Simulation summary

r2SCAN gives Rb2KOsO4 in I4/mmm a mean Bader charge (Rb) of 0.85 e, a mean Bader charge (K) of 0.85 e, a mean Bader charge (Os) of 1.83 e and a mean Bader charge (O) of -1.10 e.
r2SCAN predicts that NbBi2CaO8 in Cmmm, orthorhombic has a mean Bader charge (Ca) of 1.62 e, a mean Bader charge (Bi) of 2.44 e, a mean Bader charge (Nb) of 2.87 e and a mean Bader charge (O) of -1.17 e.
r2SCAN predicts that SnInY4O in Cmcm, orthorhombic has a mean Bader charge (Y) of 1.55 e, a mean Bader charge (In) of -2.35 e, a mean Bader charge (Sn) of -2.30 e and a mean Bader charge (O) of -1.54 e.
r2SCAN predicts that Pt3SrGe2 in P6/mmm, hexagonal has a mean Bader charge (Sr) of 1.47 e, a mean Bader charge (Pt) of -0.79 e and a mean Bader charge (Ge) of 0.44 e.
r2SCAN predicts that BiCaLiF6 in P-31c, trigonal has a mean Bader charge (Li) of 0.92 e, a mean Bader charge (Ca) of 1.68 e, a mean Bader charge (Bi) of 2.27 e and a mean Bader charge (F) of -0.81 e.
r2SCAN gives Pd2LaSrGe4 in Amm2, orthorhombic a mean Bader charge (Sr) of 1.40 e, a mean Bader charge (La) of 1.57 e, a mean Bader charge (Pd) of -0.82 e and a mean Bader charge (Ge) of -0.33 e.
r2SCAN gives NdZnAsO in P4/nmm a mean Bader charge (Nd) of 2.09 e, a mean Bader charge (Zn) of 0.52 e, a mean Bader charge (As) of -1.22 e and a mean Bader charge (O) of -1.39 e.
r2SCAN predicts that Y5TeS4 in C2/m has a mean Bader charge (Y) of 1.69 e, a mean Bader charge (Te) of -1.47 e and a mean Bader charge (S) of -1.75 e.
r2SCAN predicts that Ga2ZnO4 in Imma, orthorhombic has a mean Bader charge (Zn) of 1.37 e, a mean Bader charge (Ga) of 1.97 e and a mean Bader charge (O) of -1.33 e.
r2SCAN predicts that Pd2SrAs2 in I4/mmm, tetragonal has a mean Bader charge (Sr) of 1.42 e, a mean Bader charge (Pd) of -0.32 e and a mean Bader charge (As) of -0.39 e.
r2SCAN gives SnZrHfN in P-6m2, hexagonal a mean Bader charge (Hf) of 1.59 e, a mean Bader charge (Zr) of 1.42 e, a mean Bader charge (Sn) of -1.01 e and a mean Bader charge (N) of -1.99 e.
r2SCAN predicts that Bi2K2O5 in P1, triclinic has a mean Bader charge (K) of 0.86 e, a mean Bader charge (Bi) of 2.12 e and a mean Bader charge (O) of -1.19 e.
r2SCAN gives Zn5NiHf in P4/mmm, tetragonal a mean Bader charge (Hf) of 1.41 e, a mean Bader charge (Ni) of -0.56 e and a mean Bader charge (Zn) of -0.17 e.
r2SCAN gives CdRhKH6 in P312, trigonal a mean Bader charge (K) of 0.85 e, a mean Bader charge (Rh) of 0.19 e, a mean Bader charge (Cd) of 0.87 e and a mean Bader charge (H) of -0.32 e.
r2SCAN predicts that Au5Ag4 in I4/mmm, tetragonal has a mean Bader charge (Ag) of 0.22 e and a mean Bader charge (Au) of -0.18 e.
r2SCAN predicts that AgPt9Zr2 in P4/mmm, tetragonal has a mean Bader charge (Zr) of 1.96 e, a mean Bader charge (Pt) of -0.47 e and a mean Bader charge (Ag) of 0.29 e.
r2SCAN predicts that AlGaNiFe in Pmmm, orthorhombic has a mean Bader charge (Fe) of -0.81 e, a mean Bader charge (Ni) of -1.00 e, a mean Bader charge (Ga) of 0.07 e and a mean Bader charge (Al) of 1.75 e.
r2SCAN gives PdFe15 in Pm-3m, cubic a mean Bader charge (Fe) of 0.06 e and a mean Bader charge (Pd) of -0.86 e.
r2SCAN gives AlCoLa4 in P2_1/m, monoclinic a mean Bader charge (La) of 0.79 e, a mean Bader charge (Co) of -1.61 e and a mean Bader charge (Al) of -1.56 e.
r2SCAN gives Sr4N2IF in R-3m, rhombohedral a mean Bader charge (Sr) of 1.44 e, a mean Bader charge (N) of -2.01 e, a mean Bader charge (I) of -0.81 e and a mean Bader charge (F) of -0.91 e.
r2SCAN predicts that Cu3Pt9B5 in P-62m, hexagonal has a mean Bader charge (Pt) of -0.35 e, a mean Bader charge (Cu) of 0.43 e and a mean Bader charge (B) of 0.37 e.
r2SCAN predicts that Au4Rh3La2 in Fmmm, orthorhombic has a mean Bader charge (La) of 1.63 e, a mean Bader charge (Rh) of -0.33 e and a mean Bader charge (Au) of -0.57 e.
r2SCAN predicts that Sn4Pd2Rh in C2/m, monoclinic has a mean Bader charge (Rh) of -0.76 e, a mean Bader charge (Pd) of -0.66 e and a mean Bader charge (Sn) of 0.52 e.
r2SCAN predicts that Sn4PtRhSr2 in Amm2, orthorhombic has a mean Bader charge (Sr) of 1.37 e, a mean Bader charge (Rh) of -1.10 e, a mean Bader charge (Pt) of -1.45 e and a mean Bader charge (Sn) of -0.05 e.